Computed values

With r²SCAN, we obtain for PtRh2YB in #10 a cell parameter a of 4.192 angstrom, a lattice parameter b of 4.217 angstrom and a unit cell dimension c of 4.217 angstrom.